{"formula": "the gas-phase ion-pair formation e⁻ + TiMe4 → TiMe3⁺ + CH3⁻ + e⁻", "xc": "CCSD(T)//ωB97X-D3(BJ)", "remark": "not checked against measurements", "E_th (thermochemical, 0 K) [eV]": 9.63}
{"formula": "reaction SnF4(PH3)(g) + e⁻ → SnF3(PH3)⁻(g, weakly bound fragment complex) + F(g)", "xc": "r2SCAN-D4//ωB97X-D3(BJ)", "remark": "not checked against measurements", "E_th (thermochemical, 0 K) [eV]": 0.88}
{"formula": "the gas-phase dissociative ionization e⁻ + MoCl3(OiPr) → MoCl2(OiPr) + Cl⁺ + 2 e⁻", "xc": "ωB97M-V//ωB97X-D3(BJ)", "remark": "not checked against measurements", "E_th (thermochemical, 0 K) [eV]": 16.33}
{"formula": "gas-phase dissociative ionization e⁻ + HtBu-amd → CH3C(NH)NC(CH3)3⁺ (rearranged) + tBu + 2 e⁻", "case": "parent molecule: N,N'-di-tert-butylacetamidine", "xc": "r2SCAN-D4//ωB97X-D3(BJ)", "E_th (thermochemical, 0 K) [eV]": 8.25}